Simulation summary

At the r²SCAN + SOC level, free holes in monoclinic Ba2Sb2O2Se3 [No. 12] (remark: The undoped crystal's own electrons and holes change the coefficient by 10 μV/K or more up to 10¹⁸ per cm³ at 900 K, and the second set's often at heavier doping and lower temperature too. Those values hang on the gap, and on giving electrons and holes the same relaxation time. r2SCAN usually makes a gap too narrow. HSE06 gives these bands a gap of 1.39 eV) shows a Seebeck coefficient at 900 K (doping 1e+18 per cm³) of 622 μV/K, a Seebeck coefficient at 900 K (doping 1e+19 per cm³) of 457 μV/K, a Seebeck coefficient at 900 K (doping 1e+20 per cm³) of 266 μV/K and a Seebeck coefficient at 900 K (doping 1e+21 per cm³) of 99 μV/K.